DFT results

Within r2SCAN+D3(BJ)-ATM, a Li<sub>Ga</sub> center in IrGa<sub>4</sub>Al (I4/mcm) (1 in 16) (remark: doubtful: it includes the strain energy of another functional's geometry) is found to have a substitution energy of -0.1 eV.

Within r2SCAN+SOC, a Sb<sub>Ge</sub> center (6-fold site) in Al<sub>6</sub>Ge<sub>5</sub> (R-3c) (1 in 30) (remark: doubtful: it includes the strain energy of another functional's geometry) is found to have a substitution energy of 0.7 eV.